Computed values

(-111)-oriented monoclinic HfO2 after surface hydroxylation (2.3 × 10¹⁴ terminal and 2.3 × 10¹⁴ bridging OH groups/cm²), C atom (in C6H15HfN2; bonded to 3 H and C; C-C 1.53 Å) of the adsorbed product of the step O-Hf(NEtMe)3* → O-Hf(NEtMe)(NMeCHMe)* + HNEtMe (earlier: Hf(NEtMe)4 binds at O-H and loses NEtMe as HNEtMe), adsorbate coverage of 0.76 per nm² by r2SCAN+rVV10 (remark: the product may have lower forms) -> d_min(C–H) 1.09 Å, length of the longest carbon–hydrogen bond 1.10 Å, Δz above the uppermost heavy atom of the adsorbate-free surface 2.5 Å
bare RuAl (110) substrate, C atom (bonded to 3 H and N; one of 6 alike) of intact adsorbed HfCp(NMe2)3, adsorbate coverage of 1.00 per nm² by r2SCAN+rVV10 (remark: partly dissociated, with a bond stretched by over 18%; at best metastable, as a reacted form is lower) -> d_min(C–H) 1.09 Å, length of the longest carbon–hydrogen bond 1.10 Å, interatomic distance between bonded C and N atoms 1.46 Å, Δz above the uppermost heavy atom of the adsorbate-free surface 2.9 Å
bare Mo(110), C atom (in CH3; bonded to 3 H, and to 3 Mo of the surface) of the adsorbed product of the step AlMe3 → AlMe2* + Me*, coverage 0.89 per nm² by r2SCAN+rVV10 (remark: the product may have lower forms) -> d_min(C–H) 1.11 Å, length of the longest carbon–hydrogen bond 1.12 Å, shortest adsorbate–surface C–Mo distance 2.29 Å, maximum C–Mo bond distance to the substrate 2.43 Å, Δz above the uppermost heavy atom of the adsorbate-free surface 1.7 Å
bare C54-phase TiSi2(001), C atom (bonded to 3 H and N; one of 8 alike) of intact adsorbed Hf(NMe2)4, adsorbate coverage of 0.64 per nm² by r2SCAN+rVV10 (remark: the thin slab distorts; the surface is metastable, as it has a lower form) -> d_min(C–H) 1.09 Å, length of the longest carbon–hydrogen bond 1.10 Å, interatomic distance between bonded C and N atoms 1.47 Å, Δz above the uppermost heavy atom of the adsorbate-free surface 2.8 Å
hydroxylated wurtzite ZnO(0001) surface with 5.6 OH per nm² in bridge sites, C atom (bonded to 3 H and O) of intact adsorbed MeOH, adsorbate coverage of 0.92 per nm² by r2SCAN+rVV10 (remark: the slab has an unscreened polarization field; a bond of the surface opens) -> d_min(C–H) 1.09 Å, length of the longest carbon–hydrogen bond 1.10 Å, interatomic distance between bonded C and O atoms 1.42 Å, Δz above the uppermost heavy atom of the adsorbate-free surface 1.5 Å
pristine β-Si3N4(0001), C atom (in C3H9Si; bonded to 3 H and Si, and to Si of the surface) of the adsorbed product of the step SiMe3(NMe2) → SiMe3* + NMe2*, adsorbate coverage of 0.67 per nm² by r2SCAN+rVV10 (remark: the surface is metastable, as it has a lower form; the product may have lower forms) -> d_min(C–H) 1.09 Å, length of the longest carbon–hydrogen bond 1.13 Å, interatomic distance between bonded C and Si atoms 1.92 Å, adsorbate–surface C–Si bond length 2.18 Å, Δz above the uppermost heavy atom of the adsorbate-free surface 1.4 Å
hydroxylated α-Al2O3(0001) slab carrying 15.3 bridging OH groups per square nanometer of surface, C atom (in C4H10AlO; bonded to 3 H and Al) of the adsorbed product of the step O-H* + AlMe2(OiPr) → O-AlMe(OiPr)* + CH4, adsorbate coverage of 0.73 per nm² by r2SCAN+rVV10 (remark: the product may have lower forms) -> d_min(C–H) 1.09 Å, length of the longest carbon–hydrogen bond 1.10 Å, interatomic distance between bonded C and Al atoms 1.97 Å, Δz above the uppermost heavy atom of the adsorbate-free surface 2.8 Å
hydroxylated monoclinic ZrO2(-111), with 4.5 bridging OH per nm², C atom (in C3H9Si; bonded to 3 H and Si; one of 3 alike) of the adsorbed product of the step O-H* + SiMe3(NMe2) → O-SiMe3* + HNMe2, coverage 0.75 per nm² by r2SCAN+rVV10 (remark: the product may have lower forms) -> d_min(C–H) 1.09 Å, length of the longest carbon–hydrogen bond 1.10 Å, interatomic distance between bonded C and Si atoms 1.87 Å, Δz above the uppermost heavy atom of the adsorbate-free surface 2.0 Å
bare TiN(100), C atom (in C3H9Si; bonded to 3 H and Si; one of 3 alike) of the adsorbed product of the step SiMe3Cl → SiMe3* + Cl*, coverage 0.86 per nm² by r2SCAN+rVV10 (remark: the product may have lower forms) -> d_min(C–H) 1.09 Å, length of the longest carbon–hydrogen bond 1.10 Å, interatomic distance between bonded C and Si atoms 1.87 Å, Δz above the uppermost heavy atom of the adsorbate-free surface 2.9 Å
Si(100)-(2×1), with one OH and one H on each dimer, and every OH on the same side of the row, C atom (in C12H33HfN4; bonded to 3 H and N; one of 4 alike) of reacted Hf(NEtMe)4 (turned into C12H33HfN4 (with H from the slab, on O)), coverage 0.42 per nm² by r2SCAN+rVV10 (remark: other products may be lower) -> d_min(C–H) 1.09 Å, length of the longest carbon–hydrogen bond 1.10 Å, interatomic distance between bonded C and N atoms 1.45 Å, Δz above the uppermost heavy atom of the adsorbate-free surface 0.8 Å
uncovered (111) face of rhodium, C atom (bonded to 3 H and C) of intact adsorbed BuSH, adsorbate coverage of 1.01 per nm² by r2SCAN+rVV10 (remark: at best metastable, as a reacted form is lower) -> d_min(C–H) 1.09 Å, length of the longest carbon–hydrogen bond 1.10 Å, interatomic distance between bonded C atoms 1.52 Å, Δz above the uppermost heavy atom of the adsorbate-free surface 3.4 Å
clean NiSi(010) surface (indexed in Pnma with b as the shortest axis), C atom (bonded to 2 H, C and Ga, and to Ni of the surface) of intact adsorbed GaEt3, adsorbate coverage of 0.89 per nm² by r2SCAN+rVV10 (remark: the thin slab distorts; the surface is metastable, as it has a lower form; partly dissociated, with a bond stretched by over 18%; at best metastable, as a reacted form is lower) -> d_min(C–H) 1.10 Å, length of the longest carbon–hydrogen bond 1.11 Å, interatomic distance between bonded C atoms 1.52 Å, interatomic distance between bonded C and Ga atoms 2.34 Å, adsorbate–surface C–Ni bond length 2.09 Å, Δz above the uppermost heavy atom of the adsorbate-free surface 2.2 Å